DFT results

At the GGA-PBE level, B1 NZr ((001) in-plane biaxial strain of +1.5%) (remark: without LO-TO splitting) shows a top zone-centre optical mode of 489 cm⁻¹.